When Ca4La4IrRu (I4/mmm) is calculated with PET-OMAD-S (machine-learned potential) (remark: doubtful: the cell and its end members may not have kept one structure), the energy of mixing from Ca2La2Ru and Ca2La2Ir in the P4/mmm structure is -0.749 meV/atom.